With r²SCAN + dilute-defect thermodynamics with r²SCAN vibrations, we obtain for a Si vacancy in Zr2Si (space group I4/mcm) (remark: this method missed its lab check on diffusion in compounds; uses lower magnetic states in which it wasn't relaxed) a log10 ceq (per lattice site) at 400 °C, stoichiometric composition of -18.0, a base-10 logarithm of the equilibrium number of defects per lattice site at 400 °C in off-stoichiometric material with 0.2 at.% excess silicon of -28.3 and a base-10 logarithm of the equilibrium number of defects per lattice site at 400 °C in off-stoichiometric material with 0.2 at.% excess zirconium of -4.1.

Calculations on a Cu-on-Al antisite defect in Al3Cu2 (space group P-3m1) (Wyckoff multiplicity 1, site symmetry -3m.) with PBEsol + dilute-defect thermodynamics with r²SCAN vibrations (remark: not checked against measurements) yield a log10 ceq (per lattice site) at 400 °C, stoichiometric composition of -2.6, a base-10 logarithm of the equilibrium number of defects per lattice site at 400 °C in off-stoichiometric material with 0.2 at.% excess aluminum of -2.6 and a base-10 logarithm of the equilibrium number of defects per lattice site at 400 °C in off-stoichiometric material with 0.2 at.% excess copper of -2.5.

Calculations on Ti vacancy in TiSi (space group Pnma) with r²SCAN + dilute-defect thermodynamics with r²SCAN vibrations (remark: this method missed its lab check on diffusion in compounds; uses lower magnetic states in which it wasn't relaxed) yield a log10 ceq (per lattice site) at 400 °C, stoichiometric composition of -16.4, a base-10 logarithm of the equilibrium number of defects per lattice site at 400 °C in off-stoichiometric material with 0.2 at.% excess silicon of -5.2 and a base-10 logarithm of the equilibrium number of defects per lattice site at 400 °C in off-stoichiometric material with 0.2 at.% excess titanium of -26.9.

Calculations on a Sc self-interstitial in ScAl2 (space group Fd-3m) (near-⟨1-10⟩ Sc-Sc split interstitial on the Sc site) with RPBE + dilute-defect thermodynamics with r²SCAN vibrations (remark: not checked against measurements) yield a log10 ceq (per lattice site) at 400 °C, stoichiometric composition of -35.2, a base-10 logarithm of the equilibrium number of defects per lattice site at 400 °C in off-stoichiometric material with 0.2 at.% excess aluminum of -39.5 and a base-10 logarithm of the equilibrium number of defects per lattice site at 400 °C in off-stoichiometric material with 0.2 at.% excess scandium of -30.8.

Calculations on Ni vacancy in Ni2Al3 (space group P-3m1) with r²SCAN + dilute-defect thermodynamics with r²SCAN vibrations (remark: this method missed its lab check on diffusion in compounds) yield a log10 ceq (per lattice site) at 400 °C, stoichiometric composition of -6.4, a base-10 logarithm of the equilibrium number of defects per lattice site at 400 °C in off-stoichiometric material with 0.2 at.% excess aluminum of -5.2 and a base-10 logarithm of the equilibrium number of defects per lattice site at 400 °C in off-stoichiometric material with 0.2 at.% excess nickel of -8.1.

Calculations on an Al vacancy in CaAl4 (space group I4/mmm) (Wyckoff multiplicity 4, site symmetry 4mm) with PBEsol + dilute-defect thermodynamics with r²SCAN vibrations (remark: the same calculation in r2SCAN missed its lab check on diffusion in compounds) yield a log10 ceq (per lattice site) at 400 °C, stoichiometric composition of -4.9, a base-10 logarithm of the equilibrium number of defects per lattice site at 400 °C in off-stoichiometric material with 0.2 at.% excess aluminum of -5.3 and a base-10 logarithm of the equilibrium number of defects per lattice site at 400 °C in off-stoichiometric material with 0.2 at.% excess calcium of -2.7.

Calculations on Si_Rh–Rh_i defect pair in RhSi (space group P2_13) (most stable of the geometries considered) with RPBE + dilute-defect thermodynamics with r²SCAN vibrations (remark: not checked against measurements) yield a log10 ceq (per lattice site) at 400 °C, stoichiometric composition of -30.5, a base-10 logarithm of the equilibrium number of defects per lattice site at 400 °C in off-stoichiometric material with 0.2 at.% excess rhodium of -35.0 and a base-10 logarithm of the equilibrium number of defects per lattice site at 400 °C in off-stoichiometric material with 0.2 at.% excess silicon of -25.9.

With PBEsol + dilute-defect thermodynamics with r²SCAN vibrations, we obtain for a Sc self-interstitial in ScSi (space group Cmcm) (interstitial void site, not a split interstitial, lowest-energy configuration found) (remark: not checked against measurements) a log10 ceq (per lattice site) at 400 °C, stoichiometric composition of -38.9, a base-10 logarithm of the equilibrium number of defects per lattice site at 400 °C in off-stoichiometric material with 0.2 at.% excess scandium of -25.5 and a base-10 logarithm of the equilibrium number of defects per lattice site at 400 °C in off-stoichiometric material with 0.2 at.% excess silicon of -46.4.

Calculations on an Al-on-Mo antisite defect in AlMo3 (space group Pm-3n) with RPBE + dilute-defect thermodynamics with r²SCAN vibrations (remark: not checked against measurements) yield a log10 ceq (per lattice site) at 400 °C, stoichiometric composition of -8.4, a base-10 logarithm of the equilibrium number of defects per lattice site at 400 °C in off-stoichiometric material with 0.2 at.% excess aluminum of -2.7 and a base-10 logarithm of the equilibrium number of defects per lattice site at 400 °C in off-stoichiometric material with 0.2 at.% excess molybdenum of -14.2.

With PBEsol + dilute-defect thermodynamics with r²SCAN vibrations, we obtain for a Zr-on-Al antisite defect in AlZr3 (space group Pm-3m) (remark: not checked against measurements) a log10 ceq (per lattice site) at 400 °C, stoichiometric composition of -5.8, a base-10 logarithm of the equilibrium number of defects per lattice site at 400 °C in off-stoichiometric material with 0.2 at.% excess aluminum of -9.0 and a base-10 logarithm of the equilibrium number of defects per lattice site at 400 °C in off-stoichiometric material with 0.2 at.% excess zirconium of -2.7.

With RPBE + dilute-defect thermodynamics with r²SCAN vibrations, we obtain for a Si self-interstitial in YSi (space group Cmcm) (interstitial void site, not a split interstitial, lowest-energy configuration found) (remark: not checked against measurements) a log10 ceq (per lattice site) at 400 °C, stoichiometric composition of -20.4, a base-10 logarithm of the equilibrium number of defects per lattice site at 400 °C in off-stoichiometric material with 0.2 at.% excess silicon of -13.4 and a base-10 logarithm of the equilibrium number of defects per lattice site at 400 °C in off-stoichiometric material with 0.2 at.% excess yttrium of -31.8.

With PBEsol + dilute-defect thermodynamics with r²SCAN vibrations, we obtain for Lu_Al–Al_i defect pair in LuAl3 (space group Pm-3m) (most stable of the geometries considered) (remark: not checked against measurements) a log10 ceq (per lattice site) at 400 °C, stoichiometric composition of -22.7, a base-10 logarithm of the equilibrium number of defects per lattice site at 400 °C in off-stoichiometric material with 0.2 at.% excess aluminum of -29.2 and a base-10 logarithm of the equilibrium number of defects per lattice site at 400 °C in off-stoichiometric material with 0.2 at.% excess lutetium of -14.8.

Calculations on W vacancy in Al5W (space group P6322) with r²SCAN + dilute-defect thermodynamics with r²SCAN vibrations (remark: this method missed its lab check on diffusion in compounds) yield a log10 ceq (per lattice site) at 400 °C, stoichiometric composition of -15.0, a base-10 logarithm of the equilibrium number of defects per lattice site at 400 °C in off-stoichiometric material with 0.2 at.% excess aluminum of -8.3 and a base-10 logarithm of the equilibrium number of defects per lattice site at 400 °C in off-stoichiometric material with 0.2 at.% excess tungsten of -23.0.

Calculations on an Au self-interstitial in AlAu (space group P2_1/m) (most stable open-site configuration found, dumbbells excluded, monoclinic angle β = 92°) with PBEsol + dilute-defect thermodynamics with r²SCAN vibrations (remark: not checked against measurements) yield a log10 ceq (per lattice site) at 400 °C, stoichiometric composition of -10.6, a base-10 logarithm of the equilibrium number of defects per lattice site at 400 °C in off-stoichiometric material with 0.2 at.% excess aluminum of -12.6 and a base-10 logarithm of the equilibrium number of defects per lattice site at 400 °C in off-stoichiometric material with 0.2 at.% excess gold of -8.5.

Calculations on Al_Cu–Cu_i defect pair in Al2Cu (space group I4/mcm) (most stable of the geometries considered) with PBEsol + dilute-defect thermodynamics with r²SCAN vibrations (remark: not checked against measurements) yield a log10 ceq (per lattice site) at 400 °C, stoichiometric composition of -9.0, a base-10 logarithm of the equilibrium number of defects per lattice site at 400 °C in off-stoichiometric material with 0.2 at.% excess aluminum of -8.4 and a base-10 logarithm of the equilibrium number of defects per lattice site at 400 °C in off-stoichiometric material with 0.2 at.% excess copper of -9.7.

Calculations on an Al vacancy in AlPd (space group P2_13) with r²SCAN + dilute-defect thermodynamics with r²SCAN vibrations (remark: this method missed its lab check on diffusion in compounds) yield a log10 ceq (per lattice site) at 400 °C, stoichiometric composition of -12.8, a base-10 logarithm of the equilibrium number of defects per lattice site at 400 °C in off-stoichiometric material with 0.2 at.% excess aluminum of -16.9 and a base-10 logarithm of the equilibrium number of defects per lattice site at 400 °C in off-stoichiometric material with 0.2 at.% excess palladium of -8.7.

Calculations on a Si-on-Zr antisite defect in ZrSi (space group Cmcm) with PBEsol + dilute-defect thermodynamics with r²SCAN vibrations (remark: not checked against measurements) yield a log10 ceq (per lattice site) at 400 °C, stoichiometric composition of -20.2, a base-10 logarithm of the equilibrium number of defects per lattice site at 400 °C in off-stoichiometric material with 0.2 at.% excess silicon of -2.7 and a base-10 logarithm of the equilibrium number of defects per lattice site at 400 °C in off-stoichiometric material with 0.2 at.% excess zirconium of -50.9.

Calculations on Al on Ta's site in Al3Ta (space group I4/mmm) (D022 structure) with PBEsol + dilute-defect thermodynamics with r²SCAN vibrations (remark: not checked against measurements) yield a log10 ceq (per lattice site) at 400 °C, stoichiometric composition of -14.7, a base-10 logarithm of the equilibrium number of defects per lattice site at 400 °C in off-stoichiometric material with 0.2 at.% excess aluminum of -6.0 and a base-10 logarithm of the equilibrium number of defects per lattice site at 400 °C in off-stoichiometric material with 0.2 at.% excess tantalum of -21.3.

Calculations on an Al self-interstitial in AlNi (space group Pm-3m) (near-⟨01-1⟩ Al-Al split interstitial on the Al site) with r²SCAN + dilute-defect thermodynamics with r²SCAN vibrations (remark: not checked against measurements) yield a log10 ceq (per lattice site) at 400 °C, stoichiometric composition of -39.4, a base-10 logarithm of the equilibrium number of defects per lattice site at 400 °C in off-stoichiometric material with 0.2 at.% excess aluminum of -36.4 and a base-10 logarithm of the equilibrium number of defects per lattice site at 400 °C in off-stoichiometric material with 0.2 at.% excess nickel of -40.9.

With RPBE + dilute-defect thermodynamics with r²SCAN vibrations, we obtain for a Si vacancy in LaSi2 (space group I4_1/amd) (remark: the same calculation in r2SCAN missed its lab check on diffusion in compounds) a log10 ceq (per lattice site) at 400 °C, stoichiometric composition of -5.5, a base-10 logarithm of the equilibrium number of defects per lattice site at 400 °C in off-stoichiometric material with 0.2 at.% excess lanthanum of -2.2 and a base-10 logarithm of the equilibrium number of defects per lattice site at 400 °C in off-stoichiometric material with 0.2 at.% excess silicon of -7.1.

With PBEsol + dilute-defect thermodynamics with r²SCAN vibrations, we obtain for an Y-on-Al antisite defect in YAl2 (space group Fd-3m) (remark: not checked against measurements) a log10 ceq (per lattice site) at 400 °C, stoichiometric composition of -11.2, a base-10 logarithm of the equilibrium number of defects per lattice site at 400 °C in off-stoichiometric material with 0.2 at.% excess aluminum of -19.6 and a base-10 logarithm of the equilibrium number of defects per lattice site at 400 °C in off-stoichiometric material with 0.2 at.% excess yttrium of -2.7.

With RPBE + dilute-defect thermodynamics with r²SCAN vibrations, we obtain for a Si vacancy in Mo5Si3 (space group I4/mcm) (Wyckoff position of multiplicity 8, site symmetry m.2m) (remark: the same calculation in r2SCAN missed its lab check on diffusion in compounds) a log10 ceq (per lattice site) at 400 °C, stoichiometric composition of -14.8, a base-10 logarithm of the equilibrium number of defects per lattice site at 400 °C in off-stoichiometric material with 0.2 at.% excess molybdenum of -11.5 and a base-10 logarithm of the equilibrium number of defects per lattice site at 400 °C in off-stoichiometric material with 0.2 at.% excess silicon of -18.8.

With r²SCAN + dilute-defect thermodynamics with r²SCAN vibrations, we obtain for a Pt self-interstitial in Al2Pt (space group Fm-3m) (interstitial void site, not a split interstitial, lowest-energy configuration found) (remark: not checked against measurements) a log10 ceq (per lattice site) at 400 °C, stoichiometric composition of -4.7, a base-10 logarithm of the equilibrium number of defects per lattice site at 400 °C in off-stoichiometric material with 0.2 at.% excess aluminum of -9.0 and a base-10 logarithm of the equilibrium number of defects per lattice site at 400 °C in off-stoichiometric material with 0.2 at.% excess platinum of -2.5.

Calculations on a Ru-on-Si antisite defect in RuSi (space group Pm-3m) with RPBE + dilute-defect thermodynamics with r²SCAN vibrations (remark: not checked against measurements) yield a log10 ceq (per lattice site) at 400 °C, stoichiometric composition of -27.5, a base-10 logarithm of the equilibrium number of defects per lattice site at 400 °C in off-stoichiometric material with 0.2 at.% excess ruthenium of -23.7 and a base-10 logarithm of the equilibrium number of defects per lattice site at 400 °C in off-stoichiometric material with 0.2 at.% excess silicon of -31.3.